## orthorhombic Ni4Y3 in Cmcm, (021) surface
r2SCAN results
work function: 3.0 eV

## rhombohedral Al5Co3MnNi in R3m, neutral v_Mn, Mn-rich growth conditions
r2SCAN results
defect formation energy: -0.2 eV

## NbMo2O6 in P42/mnm, (110) surface
r2SCAN results
E_vac − E_VBM: 5.2 eV

## tetragonal Ge2SSe3 in P4_2/nmc
r2SCAN+rVV10 results
E_form: -0.3 eV/atom

## orthorhombic AlFe4Ir3 in Pmmm
r2SCAN results
E_form: -0.4 eV/atom

## Mn2TiTe4 in Pnma
r2SCAN results
density ρ: 6.04 g/cm^3
E_compound − E_competing phases: 78 meV/atom
crystal binding energy relative to isolated atoms: 3.51 eV/atom
D(EF): 0.31 per eV per atom

## orthorhombic CuScSi in Pnma
r2SCAN results
magnetization M: 0.0 μB/atom

## hexagonal GeNi3Sn in P-6m2
r2SCAN results
magnetization M: 0.0 μB/atom

## orthorhombic Al20Mo9Zn7 in Fmmm
r2SCAN results
adsorption energy E_ads of H at the r2SCAN level: -0.57 eV
adsorption energy E_ads of N at the r2SCAN level: -1.27 eV
r2SCAN-calculated ΔΔE_ads(H − N): 0.70 eV

## cubic BiPb3Te4 in Pm-3m
r2SCAN results
remark: the magnetic order is undecided
site magnetic moment (max.): 0.06 Bohr magnetons
μ_0M_s: 0.00 T
unsigned degree of spin polarisation at EF: 4 %
magnetic energy difference ΔE = E_other − EFM (lowest-energy other order): 0.0 meV per magnetic atom

## monoclinic BiCaNiO6Ta in Pc
HSE06 results
calculated band gap Eg: 4.2 eV

## orthorhombic AlGaO3 in Pna2_1, (112) surface
r2SCAN results
specific surface energy: 1.6 J/m2